Simulation summary

hexagonal Th7Rh3 (P6_3mc, No. 186) was studied in r2SCAN, where its real part of the dielectric function at 633 nm equals -16 and its imaginary part of the dielectric function at 633 nm equals 24.
tetragonal CeNI (P4/nmm, No. 129) was studied in r2SCAN+rVV10, where its electron mass m* in the basal (ab) plane equals 15 m₀.